Computed values

Al1 Co2 Y2 (Immm) (spin polarisation off) was studied in r2SCAN, where its crystallographic density Dx equals 5.84 g/cm3, its cohesive energy per atom equals 4.49 eV atom⁻¹ and its Fermi-level density of states equals 0.846 per eV per atom.